Computed values

When one Bi atom on free-standing monolayer 1H-WS2 with two neighbouring S vacancies in the upper face is calculated with RPBE on r²SCAN+rVV10 geometries (remark: not checked against measurements), the barrier to pass through the sheet from where it lands (from above) is 7.87 eV and the barrier to pass through the sheet from where it lands (from below) is 5.93 eV.
When Mo segregated at the Σ9 (221)[1-10] symmetric tilt grain boundary in fcc Cu (solute replacing Cu at 1.6 Å from the GB plane, coverage of 1 atom per 0.77 nm²) is calculated with DFT (r2SCAN) (remark: this method missed its lab check), the segregation energy from a substitutional site in bulk Cu (negative if bound) is -0.15 eV.
When the reaction O-H* + HfCl4 → O-HfCl3* + HCl at a full inhibitor layer of acetic acid (bound by AcOH + OH* → C2H3O2* + H2O; 4.1 per nm²), less one molecule per cell, on a-MoO3 with 4.1 OH/nm² (Mo native oxide model) (lateral cell area: 1.46 nm²) is calculated with r²SCAN+rVV10 (remark: not checked against measurements; a structure isn't fully relaxed; from a constrained structure, not a true saddle; one patch of a glass that a learned potential made; the reference layer relaxed to a lower form; the true top may be higher), the transition-state energy (relative to the separated reactants) is -0.67 eV, the activation barrier (from the adsorbed state) is 0.42 eV and the shift of the transition-state energy by the inhibitor (inhibited less uninhibited surface, each at its best site) is 0.01 eV.
We ran DFT (PBEsol) on Ru80Al20 in amorphous form (melted and then quenched) (remark: one sample is partly crystalline; a learned potential made the glass) and found that its density of states at the Fermi level is 0.90 states/(eV atom).